DFT results

Calculations on rhombohedral TlH3Br4 (No. 167) with r2SCAN+rVV10 yield a mean atomic volume of 24.5 Å³/atom.
With r2SCAN+rVV10, we obtain for monoclinic Mg2NiP2 (No. 12) a ΔHf of -0.56 eV per atom.